Calculated properties

1. chalcopyrite NaPN$_{2}$, (110) surface, 10.5 Å thin film: HSE06+D3(BJ)-ATM ionisation energy 6.08 eV
2. ZrSiC$_{2}$ [P6$_{3}$mc], (10-10) surface, 14.6 Å thin film: DFT (PBE) (remark: doubtful: the cells may differ in a second way, such as a distortion that only some of them made, so their differences needn't come from the stated change) WF 4.00 eV
3. VAl [P4/mmm], (110) surface, 11.3 Å thin film: DFT (PBE) average nearest-neighbor distance 2.631 Å, film thickness (nucleus to nucleus) 9.545 Å, closest atom–atom distance 2.560 Å
4. MoSTe [P-3m1], bismuth dopant on a tellurium site ($\mathrm{Bi_{Te}}$), 1 out of 8: PBE+D3(BJ) substitutional energy 1.05 eV
5. PtNiAl3 [P3m1], (11-20) surface, 6.2 Å film: SevenNet-0 (machine-learned potential) surface energy 1.15 J/m^2
6. Ag [R-3m], (0001) surface, 14.0 Å thin film: SCC-DFTB (tight binding) surface energy 1.06 J/m^2 [expt.: Ag (Fm-3m): mean surface energy 1.13 J/m² (solid-vapor interface)]
7. Zr2SnPtS8 [C2/m], sheet, 1 layer: optB88-vdW calculated band gap 0.91 eV
8. AuBr [P4$_{2}$/ncm], sulfur dopant on a bromine site ($\mathrm{S_{Br}}$), +1.2% (001) epitaxial strain, dopant fraction 1/16: SevenNet-0+D3(BJ) (machine-learned potential) substitutional energy 0.92 eV
9. CdCl2-type CdBr2 [R-3m], sheet, 2 layers: PBE+D3(BJ) electron affinity χ 4.12 eV
10. Zr4Nb2C3N3 [P-3m1], P substituting for C (next to 6 Zr), 16.7% P: optB86b-vdW DOS within ~0.4 eV of E$_{F}$ 0.321 states/eV per atom
11. HgSbSe$_{3}$, two-dimensional structure: DFT (PBE) ionisation energy 5.49 eV
12. MoSi2-type Au$_{2}$Al [I4/mmm], (110) surface, 7.0 Å thin film: PET-OMAD-S (machine-learned potential) surface energy 0.79 J/m^2
13. CsNaF$_{2}$ [R-3m], (11-20) surface, 7.6 Å thin film: DFT (PBE) electron affinity χ 0.95 eV
14. Ga$_{2}$TeSe [P3m1], two-dimensional structure, 1 ML: HSE06@PBE (remark: doubtful) electron affinity χ 3.88 eV
15. β-GaN, neutral nitrogen-site vacancy ($\mathrm{V_{N}}$), periodic cell with 32 atoms: DFT (PBEsol) (remark: doubtful) total magnetic moment per cell 0.398 μB, largest local magnetic moment (spin contribution) 0.009 μB
16. TaWAs$_{2}$ [Pmm2], niobium dopant on a tantalum site ($\mathrm{Nb_{Ta}}$), doped with 25% niobium: TPSS DOS within ~0.4 eV of E$_{F}$ 0.409 states/eV per atom
17. zinc-blende CdSe, (110) surface, 11.0 Å thin film: DFT (PBE) ionisation energy 5.67 eV [expt.: CdSe (phase not stated): ionisation energy 6.62 eV (single crystal, (110) face, 1x1 surface)]
18. TiVCo$_{2}$Si$_{2}$ [P2$_{1}$/m]: PET-OMat-S (machine-learned potential) lowest ω$_{opt}$(Γ) (< 0 if imaginary) 134.8 1/cm
19. ilmenite (TiFeO$_{3}$), neutral iron-site vacancy ($\mathrm{V_{Fe}}$), periodic cell with 40 atoms: DFT (PBEsol) DOS within ~0.4 eV of E$_{F}$ 0.365 states/eV per atom, DOS spin polarization near E$_{F}$ -99.47 %, total magnetic moment per cell 30 μB, largest local magnetic moment (spin contribution) 3.432 μB
20. RuNiSi$_{2}$ [P2$_{1}$], (001) surface, 4.6 Å thin film: DFT (PBEsol) surface energy 2.09 J/m^2
21. MoSeTe [P63mc]: r2SCAN+rVV10 enthalpy of formation -0.50 eV/atom
22. Al$_{8}$N$_{5}$P$_{3}$ [P3m1], lead dopant on an aluminum site ($\mathrm{Pb_{Al}}$) (site 5 of 8), doped with 12.5% lead: WC (remark: doubtful) DOS within ~0.4 eV of E$_{F}$ 0.173 states/eV per atom
23. HfZr$_{3}$N$_{4}$ [Imm2], (100) surface, 6.3 Å thin film: DFT (PBEsol) WF 3.78 eV
24. trigonal Te [P3$_{1}$21]: DFT (PBEsol) length of lattice vector a 4.314 Å, cell length c 5.962 Å, crystallographic density D$_{x}$ 6.616 g cm⁻³, average nearest-neighbor distance 2.912 Å, closest atom–atom distance 2.912 Å [expt.: a = 4.457, c = 5.927 Å (hexagonal), density 6.24 g/cm³ (hexagonal (trigonal symmetry), 298 K)]